Simulation summary

With PET-MAD-S 1.6 (machine-learned potential), we obtain for tetragonal Zr₄MoGe₃ in I4/mcm, no. 140 an E_form of -0.76 eV/atom. Calculations on monoclinic MnGe₇SeTe₇ in Cm, no. 8 with DFT (PBEsol) yield an E_form of -0.09 eV/atom. Calculations on orthorhombic Ag₁₂Sn₃Au in Fmm2, no. 42 with DFT (r2SCAN) yield an E_form of 0.00 eV/atom. Calculations on monoclinic Zr₃SnSe₂Te₆ in P2/m, no. 10 with hybrid DFT (HSE06) (remark: doubtful: it includes the strain energy of another functional's geometry) yield an E_form of -0.92 eV/atom. Calculations on monoclinic La₄Y₂Si₃Se₃ in C2/m, no. 12 with r2SCAN+SOC yield an E_form of -1.52 eV/atom. With DFT (r2SCAN), we obtain for Bi2SnO5 in Cmc21 an E_form of -1.44 eV/atom. With optPBE-vdW, we obtain for BaCa2Cu2Ga2 in R-3m an E_form of -0.31 eV/atom. With PET-MAD-S 1.6 (machine-learned potential), we obtain for Cs2MgSnSe4 in I-42m an E_form of -1.18 eV/atom. Calculations on rhombohedral RuNi₂Si₄ in R3̄m, no. 166 with hybrid DFT (HSE06) yield an E_form of -0.38 eV/atom. With DFT (PBEsol), we obtain for trigonal Ti₂WSi₃C₆ in P3m1, no. 156 an E_form of -0.01 eV/atom. With WC, we obtain for TiNbAlC in P-6m2 (remark: doubtful: it includes the strain energy of another functional's geometry) an E_form of -0.68 eV/atom. Calculations on tetragonal Cu₅PtNi₂ in I4/mmm, no. 139 with WC (remark: doubtful: it includes the strain energy of another functional's geometry) yield an E_form of -0.02 eV/atom.